Simulation summary

1. BaTiF6 in #166, V_F center: r²SCAN with HSE06 band edges (+/0) thermodynamic transition level above the valence band edge 5.61 eV, donor ionization energy (+/0) 1.11 eV
2. MnS2O6F2 in #147: r²SCAN+U+rVV10 E_exfol 11.7 meV/Å^2, E_exfol/atom 24 meV per atom, single-layer ionisation potential 7.22 eV, electron affinity (EA) of a single layer 1.73 eV
3. LiMg2RuH7 in #194, Sc_Mg center, in equilibrium with the phases into which the crystal would decompose: r²SCAN with HSE06 band edges formation energy at the VBM for charge state +1 -2.55 eV, formation energy at the VBM for charge state -1 5.35 eV
4. Ni4Nb2O9 in Pbcn, (100) surface, ending in Ni2O2 over O, from the bulk band edges: HSE06 valence band maximum below the vacuum level 6.63 eV